* AgLiTe₄Tl₂ (I-4): r²SCAN+rVV10 mean electron effective mass 0.09 m_e
* SF6 (C2/m): r²SCAN+rVV10 energy above hull 0.0 meV/atom, cohesive energy 3.16 eV/atom, density 2.93 g/cm³; vs lab value: SF6 (phase not stated): density = 2.51 g/cm³ (solid)
* CuLa₂Pt₄Si₃ (P-4m2): r2SCAN interband ε2 (3 eV) 12, interband ε2 (5 eV) 8.8
* Mg₂Pd₈Sb (C2/m): r2SCAN interband ε2 (0.5 eV) 98, interband ε2 (0.75 eV) 50, interband ε2 (1 eV) 34, interband ε2 (1.25 eV) 25, interband ε2 (1.5 eV) 23, interband ε2 (2 eV) 17
* AuNb₃Ti₃ (P-1): r2SCAN plasma frequency 2.43 eV, rms Fermi velocity 1.96 ×10⁵ m/s, resistivity times mean free path 17.9 ×10⁻¹⁶ Ω m², lowest plasma frequency 2.14 eV, highest plasma frequency 2.75 eV, resistivity times mean free path along best axis 14.5 ×10⁻¹⁶ Ω m²
* Bi2MgRuO6 (P21/c): r2SCAN distance to the next valence band of its spin 0.00 eV
* Dy₃Ga₉Pd₂ (Immm): r2SCAN mean Bader basin volume (Dy) 16.9 Å³, mean Bader basin volume (Pd) 19.6 Å³, mean Bader basin volume (Ga) 17.7 Å³
* MnOSeSr (P2₁/m): r²SCAN shifted to the HSE06 gap refractive index at long wavelengths 2.12, electronic permittivity 4.51, refractive index at 589 nm 2.23, birefringence at long wavelengths 0.112, birefringence at 589 nm 0.145, Abbe number 13
* MoO₉P₃ (Cc): r²SCAN+U shear modulus 35.1 GPa, Young's modulus 86.0 GPa, Poisson ratio 0.23, density 3.19 g/cm³, hydrostatic bulk modulus 51.0 GPa, universal anisotropy index 0.72
* LaAgMgFeO6 (Pc): r²SCAN+U volume 12 Å³/atom
* LaSc₄Zn₅ (P4/mmm): r2SCAN interband ε2 (0.5 eV) 50, interband ε2 (0.75 eV) 18, interband ε2 (1 eV) 16, interband ε2 (1.25 eV) 20, interband ε2 (1.5 eV) 21, interband ε2 (2 eV) 18
* LaMgPd₄Sn₂ (R-3m): r2SCAN quadrupole coupling size (Mg) 1.08 MHz, highest NQR line (Mg) 0.325 MHz, field gradient Vzz (Sn) 3.72 ×10²¹ V/m², field gradient's asymmetry (Sn) 0.00
* K₇NaO₆Zn₂ (P-1): r2SCAN electrons per atom (filled shells, K 3p) 6.0, band centre from the valence band top (filled shells, K 3p) -13.16 eV, electrons per atom (filled shells, Zn 3d) 9.9, band centre from the valence band top (filled shells, Zn 3d) -5.07 eV, electrons per atom (filled shells, O 2p) 5.4, band centre from the valence band top (filled shells, O 2p) -1.06 eV
* IrSiTi (P-62m): r2SCAN permittivity at 633 nm (ε1) 7.1, permittivity at 633 nm (ε2) 24
* CdIr2S4 (Fd-3m): r2SCAN formation energy -0.6 eV/atom
* CsMo₂O₈V (P-3m1): r²SCAN+U shifted to the HSE06 gap calculated onset above band gap 0.19 eV, onset of direct absorption at 10 per μm 3.90 eV, direct absorption at 589 nm 0.00 per μm, efficiency of an ideal solar cell 0.5 μm thick by direct absorption 3.1 %
* Sc6Al2CO (Fm-3m): r2SCAN field gradient Vzz (O) 0.00 ×10²¹ V/m²
* Cs₃IrK₂O₆ (C2/m): r2SCAN magnetisation 0.10 T, spin polarisation at Fermi level 100 %
* C₁₈H₁₆AuCl₂N₂P (P-1): r²SCAN+rVV10 nearest neighbours (N–H) 1.03 Å, nearest neighbours (H–C) 1.08 Å, nearest neighbours (N–C) 1.33 Å, nearest neighbours (C–C) 1.38 Å, nearest neighbours (C–Cl) 1.74 Å, nearest neighbours (C–P) 1.80 Å
* PuS₆Sc₃Y₂ (C2/m): r2SCAN magnetisation 0.27 T, spin polarisation at Fermi level -8 %
* Cr₃IrRh₄ (I4/mmm): r2SCAN sizes of spin moments (with spin-orbit coupling, Rh) 0.21 μB, sizes of spin moments (with spin-orbit coupling, Ir) 0.51 μB
* Cl₆GeMnTl₂ (R-3): HSE06 sizes of the largest moments within atomic spheres (Mn) 4.46 μB
* monoclinic EuHO₂: r2SCAN calculated least direct gap 0.25 eV
* Cu₂Ni₃Si₂ (R-3m): r2SCAN field gradient Vzz (Cu) -3.16 ×10²¹ V/m², field gradient's asymmetry (Cu) 0.00, quadrupole coupling size (Cu) 16.8 MHz, highest NQR line (Cu) 8.42 MHz, field gradient Vzz (Si) 4.44 ×10²¹ V/m², field gradient's asymmetry (Si) 0.00